According to PBEsol+DMFT, Ca2PdO4 [Cmmm] has a largest local d moment surviving at long times in the paramagnet of 0.000 μB and a largest instantaneous d-shell magnetic moment of 1.108 μB.
According to PBEsol+DMFT, TaTiC [#160] has a largest local d moment surviving at long times in the paramagnet of 0.108 μB, a largest instantaneous d-shell magnetic moment of 1.562 μB and a quasiparticle mass enhancement of 1.069.
At the PBEsol+DMFT level, Ti6Al2O [Fm-3m] shows a largest local d moment surviving at long times in the paramagnet of 0.124 μB, a largest instantaneous d-shell magnetic moment of 1.646 μB and a quasiparticle mass enhancement of 1.276.
At the PBEsol+DMFT level, ZnNiHf4 [#65] (using the Hf4PdZn cell parameters) shows a largest local d moment surviving at long times in the paramagnet of 0.083 μB, a largest instantaneous d-shell magnetic moment of 1.027 μB and a quasiparticle mass enhancement of 1.075.